Calculated properties

Task: estimate the LC-ωPBE-D3(BJ)/SMD//B3LYP-D4 result for the aqueous cleavage of the W-N bond of WO2(OH)-NHWO2OH (a cluster model of the oxidised surface of a nitride of W) by F⁻ (3 further explicit waters, etchant at 1 mol/L, a path on which the metal first binds the new group) (remark: this method missed its lab check; the change with temperature is unreliable; the metal has fewer neighbors than in many solids, so may react far more easily than its film; the metal may hold too few waters; ωB97M-V's barriers on metals are below measured ones; forms with a further bridge, which can be much lower, were left out).
Answer: log10(k$_{Eyring}$/s⁻¹) per bond at 80 °C with 1 mol/L etchant 7.9

Task: estimate the r²SCAN+rVV10 result for one Kr atom in vitreous MgSiO$_3$ (at one cell's bottleneck, in a ring of 3 Mg, 6 Si and 9 O atoms, centred 1.11 Å from the nearest atom of the undisturbed glass, closest contact Kr to O 2.61 Å, at the transition state) (remark: a learned potential made the glass; bonds of the glass change; a lower path may be missing).
Answer: Bader charge on Kr -0.02 e, largest shift in position of a host atom 1.68 Å, glass strain energy 3.24 eV and residual network strain energy once the penetrant is removed 0.05 eV

Q: What does r²SCAN on r²SCAN+rVV10 geometries give for the reaction Se-Se + H2O → Se-OH + H-Se of one molecule with one Se-Se bond in amorphous As2Se3 (at one 2.36 Å bond picked for a low transition state, with the attacked Se bonded to 1 Se and 1 As, and the leaving Se to 1 Se and 1 As at an angle of 99° to the bond) (remark: barely checked against measurements; a learned potential made the glass; probably about 0.2 eV too low, to judge by coupled cluster on molecules; a higher saddle may lie on the way)?
A: The E(TS) − E(free molecule) − E(empty glass) is 1.41 eV and the E$_{act}$ with respect to the molecule's most favorable state next to the bond is 1.42 eV.

Q: What does DFT-r2SCAN give for an O atom (bonded to 2 In and 1 Zn; to 2 In and 2 Zn without the defect; 3.18 Å from the defect) at an O vacancy (charge +2; the missing O was bonded to 1 In, 1 Ga and 2 Zn; nearest metals Zn at 2.6 Å, In at 2.6 Å, Ga at 2.7 Å, Zn at 2.8 Å and Ga at 3.2 Å) in amorphous In-Ga-Zn-O (In:Ga:Zn = 1:1:4) (remark: such values missed their lab check; a learned potential made the glass; the sign means little, as η is near 1)?
A: The ¹⁷O quadrupolar coupling constant C_Q is 4.16 MHz and the asymmetry parameter of the nuclear quadrupole interaction is 0.96.

Task: estimate the DD-r²SCAN result for a nearest-neighbor $\mathrm{C_{Si}}$–$\mathrm{Va_{N}}$ pair in β-trisilicon tetranitride (on the N site with 3 Si neighbours at a mean 1.73 Å, net spin 0 μB at charge +3 and 1 μB at charge +2) (remark: one charge is never the lowest (negative U); such values missed their lab check).
Answer: structural relaxation energy of the q = +3 state from the atomic positions of the q = +2 state 2.01 eV, Huang–Rhys factor S for relaxation in charge state +3 from the geometry of charge state +2 63, effective phonon frequency ħΩ for charge state +3 in the +3/+2 configuration coordinate diagram 30 meV, structural relaxation energy of the q = +2 state from the atomic positions of the q = +3 state 1.96 eV, Huang–Rhys factor S for relaxation in charge state +2 from the geometry of charge state +3 48 and effective phonon frequency ħΩ for charge state +2 in the +3/+2 configuration coordinate diagram 38 meV

Task: estimate the DFT-r2SCAN result for an In atom (bonded to 4 O; to 5 O without the defect; 3.94 Å from the defect) at an O vacancy with one H 2.2 Å away (charge -1; as H on metal; the missing O was bonded to 2 Ga and 1 Zn; the metals nearest to the vacant site are Ga at 1.6 Å, Zn at 1.7 Å, Ga at 2.7 Å, Zn at 3.1 Å and Zn at 3.2 Å) in amorphous In-Ga-Zn-O (In:Ga:Zn = 1:1:2) (remark: not checked against measurements; a learned potential made the glass; metals trap two of the electrons, and in HSE06 such forms are almost never as stable as charge +1; includes a lasting rearrangement of the glass; without the cell's charged background, about 0.2 eV higher per unit of positive charge; with the core hole its sign may differ).
Answer: initial-state In 1s core-level binding energy shift relative to the In average in the defect-free film 0.13 eV and In 1s binding energy shift in the initial-state approximation, relative to the same atom without the defect -0.03 eV

Task: estimate the LAK with a full core hole on r²SCAN geometries result for an O atom (neighbours Ga at 1.94 Å (which has 4 O), Zn at 2.06 Å (4 O), In at 2.20 Å (5 O), In at 2.40 Å (5 O); 2.63 Å from the defect) at an O vacancy (charge +2; the missing O was bonded to 3 In; nearest metals In at 2.2 Å, In at 2.5 Å, In at 3.1 Å, Ga at 3.5 Å and In at 3.5 Å) in amorphous In-Ga-Zn oxide (In:Ga:Zn = 3:1:1) (remark: such values missed their lab check; a learned potential made the glass).
Answer: ΔE$_{onset}$ (O K-edge XAS, relative to the same atom without the defect) -0.27 eV and change in oxygen K-edge X-ray absorption centroid energy from that of the same atom without the defect -0.13 eV

Q: What does a mean-field microkinetic model on rev-vdW-DF2 (worse than guessing on published processes) give for thermal ALD of RhAl on Al/Rh-terminated RhAl(110) from [RhCl(CO)2]2, then Al(C2H5)3 (doses: 10 Pa for 2 s then 100 Pa for 10 s, with 5 s purges) (remark: this model missed its lab check; growth from the precursor alone may be false; the model has no sink for the precursor's carbon, so any that stays limits growth; unlimited, CVD-like growth from an endless supply of gas, with solid C favoured)?
A: The net GPC (Al, 400 °C) is 100 atoms/nm² and the net GPC (Rh, 400 °C) is 100 atoms/nm².

Task: estimate the rev-vdW-DF2 result for H$_2$O* + O* → 2 OH* on Ru(10$\bar{1}$5) with 8.9 O/nm² precoverage (1.35 nm² cell) (remark: this method missed its lab check on clean surfaces' barriers; the layer rearranges into a higher form than its reference, and a lower one may exist; the search may have missed a lower arrangement of the layer).
Answer: activation barrier with respect to the separately adsorbed reactants 0.35 eV, E$_a$,rev (from separately adsorbed products) 0.49 eV and change in apparent activation energy relative to the clean surface, both measured from the gas phase 1.01 eV

Q: What does r²SCAN on r²SCAN+rVV10 geometries give for a C atom (in C5H5; bonded to H and 2 C; C-C 1.36 to 1.47 Å; one of 2 alike) of the adsorbed product of the step MgCp2 → Mg(C5H5)* + C5H5* on bare Si(100) in the p(2×2) buckled-dimer reconstruction (coverage 0.85 per nm²) (remark: the product may have lower forms; less sure, as electrons probably drifted into a level that the hole pulls down)?
A: The Bader charge on C in the core-hole state, including the charge of the hole is -1.22 e and the increase in the adsorbate's Bader electron population with the core hole (an overestimate of the charge transfer) is 0.33.

Q: What does HSE06 on r²SCAN geometries give for an In atom (bonded to 6 O at 2.11 to 2.35 Å) (the higher in coupling of 2 such) in amorphous-phase In$_2$O$_3$ (defect-free, quenched sample 5) (remark: such values missed their lab check, which had only other elements; a learned potential made the glass)?
A: The QCC C_Q for In-115 is 215 MHz.

Task: estimate the DD-r²SCAN result for a nearest-neighbor $\mathrm{Mn_{Ga}}$–$\mathrm{F_{i}}$ pair in α-gallium mononitride (in its lowest form at each charge) (remark: not checked against measurements).
Answer: lowest principal value of the defect elastic dipole, q = -1, Fermi energy at the valence-band maximum (expansion positive) 8.8 eV, intermediate principal double-force moment of the defect (elastic dipole, positive = expansive), charge -1, Fermi level at the top of the valence band 11.7 eV and maximum eigenvalue of the elastic dipole tensor P$_{ij}$ for q = -1 and E$_F$ = E$_{VBM}$ (positive = expansive) 15.1 eV

Q: What does DFT-r2SCAN give for (111) cleavage with Bi replacing Cu atoms at the fracture plane in copper (#225) (9.04 Bi per nm² or 1 per 2 primitive cells of the plane, neutral cell, cut between atomic planes 2.06 Å apart, with Bi in the crystal before cleaving) (remark: the guests by themselves already part the crystal)?
A: The Bader charge on Bi is 0.13 e, the d$_{min}$(Bi-Bi) is 2.527 Å and the dilation normal to the plane of the sheet is 1.86 Å.

Q: What does DFT-PBEsol give for interstitial H at the coincidence interface of Al3Sc(111) with O-terminated α-quartz SiO2(0001) (one solute atom per 0.87 nm², matched at 3:4 surface cells, rotated by 30°, SiO2 strained by 1.7% and 1.7%) (remark: the same calculation in r2SCAN missed its lab check; an idealized interface, with no sites tried inside the SiO2; the partner has distorted; a lower structure may exist; on the faces it's nearly two separate defects; the conductor would break within itself first; the fracture surfaces are metastable; the bare oxygen-rich face may have a lower form)?
A: The ΔW$_{sep}$ per solute atom (Rice-Wang), solute on the Al$_3$Sc fracture surface, negative for embrittlement is -0.19 eV.

Q: What does r²SCAN+rVV10 give for the band of the symmetric C-H stretch of CH3 bonded to Al (one mode per cell) at the reacting site after the step O-H* + AlMe3 → O-AlMe2* + CH4 on hydroxylated m-HfO$_2$($\bar{1}$11) surface (OH coverage: 2.3 nm⁻² terminal, 2.3 nm⁻² bridging) (1.3 nm² cell) (remark: not checked against measurements; the product may have lower forms)?
A: The surface-normal component of the infrared intensity per cell is 4.2 km/mol.

Q: What does HSE06 on r²SCAN+rVV10 geometries give for Zn-Si co-doped wurtzite GaN with 8.33% Zn and 8.33% Si on the cation sites ((0001) film at -2% biaxial strain, one quasi-random Ga40Zn4Si4N48 cell, lowest unconstrained path found for polarization reversal in 48 formula units) (remark: not checked against measurements)?
A: The polarisation switching barrier is 107.6 meV per formula unit.

Q: What does DFT-r2SCAN give for a $\mathrm{F_{O}}$ center in disilicon dinitride oxide (#36) (net spin 0 μB at charge +1 and 1 μB at charge 0) (remark: one charge is never the lowest (negative U); one vibration describes it poorly; from an extrapolated curve; such barriers missed their lab check, and real ones can be far lower)?
A: The classical activation energy for electron capture at charge +1, from the CC diagram is 0.27 eV, the Marcus activation energy for electron capture by the defect in charge state +1 is 0.09 eV and the ΔE$_b$ for h⁺ capture (Marcus), initial charge state 0 is 0.08 eV.

Task: estimate the binary-encounter-Bethe (BEB) theory on Hartree-Fock orbitals with an ωB97M-V threshold result for gaseous Se(NH2) (name: amidoselenium) (remark: this method missed its lab check; its ionization threshold is unsure).
Answer: maximum total electron-impact ionization cross section 7.00 Å²

Q: What does transition-state theory with Eckart tunneling on PW6B95-D3(BJ)//ωB97X-D3(BJ) give for the protonolysis reaction ZrClI$_3$(g) + HI(g) → ZrI$_4$(g) + HCl(g) (remark: the same calculation in ωB97M-V missed its lab check on rates)?
A: The log₁₀ of the second-order rate constant (cm³ molecule⁻¹ s⁻¹) in the infinite-pressure limit at 100 °C is -18.1, the log₁₀ of the second-order rate constant (cm³ molecule⁻¹ s⁻¹) in the infinite-pressure limit at 200 °C is -17.1, the log₁₀ of the second-order rate constant (cm³ molecule⁻¹ s⁻¹) in the infinite-pressure limit at 300 °C is -16.4 and the log₁₀ of the second-order rate constant (cm³ molecule⁻¹ s⁻¹) in the infinite-pressure limit at 400 °C is -15.9.

Q: What does ωB97M-V/SMD//B3LYP-D4 give for Si(OH)F$_2$–OSiH$_3$ + H$_3$O⁺(aq) (Si–O acid hydrolysis, SiO$_2$ cluster model) (6 further explicit waters, etchant at 1 mol/L, associative path) (remark: this method missed its lab check; the change with temperature is unreliable; probably too high, as the hydronium must stay beside the bond)?
A: The Gibbs free energy of activation ΔG‡ at 80 °C for the greatest climb from the reactants or any previously reached minimum is 72.5 kJ mol⁻¹, the log10(k$_{Eyring}$/s⁻¹) per bond at 80 °C with 1 mol/L etchant is 2.1, the Gibbs free energy of activation ΔG‡ at 160 °C for the greatest climb from the reactants or any previously reached minimum is 90.8 kJ mol⁻¹ and the log10(k$_{Eyring}$/s⁻¹) per bond at 160 °C with 1 mol/L etchant is 2.0.

Q: What does r²SCAN+rVV10 on r²SCAN geometries give for (111) cleavage with Pt replacing Rh atoms at the fracture plane in elemental rhodium (#225) (4.0 Pt per nm² or 1 per 4 primitive cells of the plane, neutral cell, cut between atomic planes 2.19 Å apart) (remark: not checked against measurements; r2SCAN probably overstates the clean faces' magnetism)?
A: The ideal work of separation to form two relaxed surfaces is 5.08 J/m².

Task: estimate the RPBE ΔSCF on r²SCAN+rVV10 geometries result for a surface Ta atom (bonded to 10 Ta, and to Ga of the adsorbate; level with the adsorbate-free surface's top heavy atom; one of 2 alike) beside reacted GaMe3 (split into CH3Ga (on Ta) and 2 × CH3 (on Ta)) on pristine tantalum (110) substrate (coverage 0.81 per nm²) (remark: its lab check passed, but had no case like this; other products may be lower).
Answer: binding energy of the Ta 4f7/2 photoemission line (zero at the Fermi level, calibrated using one measured line) 21.74 eV and Ta 4f7/2 binding energy shift relative to the substrate peak 0.17 eV

Task: estimate the ωB97X-D3(BJ) result for gaseous Ga(NH2)(NHtBu)2⁺ (doublet, cation of: amidobis(tert-butylamido)gallium).
Answer: q$_{Hirshfeld}$(Ga) 0.61 e, Hirshfeld charge of the amido ligand -0.10 e, least positive Hirshfeld charge on one tert-butylamido ligand 0.00 e, most positive Hirshfeld charge on one tert-butylamido ligand 0.49 e, integrated spin density on the Ga atom (Hirshfeld partitioning) 0.03 and net spin population on the amido moiety in the Hirshfeld scheme 0.01

Task: estimate the optB88-vdW//rev-vdW-DF2 result for the reaction TiF4(g) + Si2Cl6(g) + 5 H2(g) → TiSi2(s) + 6 HCl(g) + 4 HF(g) (remark: this method missed its lab check, putting depositions too far uphill).
Answer: electronic energy of reaction 9.20 eV, free energy change of the reaction at 200 °C, 1 bar of each gas 7.30 eV, free energy change of the reaction at 300 °C, 1 bar of each gas 6.85 eV and free energy change of the reaction at 400 °C, 1 bar of each gas 6.41 eV